DFT results

We ran GGA-PBE on LaLu3O4Cl4 in I4mm (remark: doubtful: the cell and its end members may not have kept one structure) and found that its energy of mixing from LaOCl and LuOCl in the P4/nmm structure is 23.20 meV/atom.

We ran r²SCAN on LaLuO2Cl2 in Imma (remark: doubtful: it includes the strain energy of another functional's geometry) and found that its energy of mixing from LaOCl and LuOCl in the P4/nmm structure is 15.46 meV/atom.